Calculated properties

LaMo₂Ge₂C in P4/mmm | r2SCAN | lowest optical phonon at the zone centre (negative if imaginary): 119.5 cm⁻¹
Ti₂WAl in P4/mmm | r2SCAN | volume: 16.1 Å³ per atom
Ca₄AsTe₂Cl in I4/mmm | r²SCAN50 | computed band gap: 4.58 eV
CuF3 in C2/m, -2.4% biaxial strain in the (001) plane | PBEsol+DMFT | largest lasting moment of a d shell in the paramagnet: 1.790 μB | largest instantaneous moment of a d shell: 1.839 μB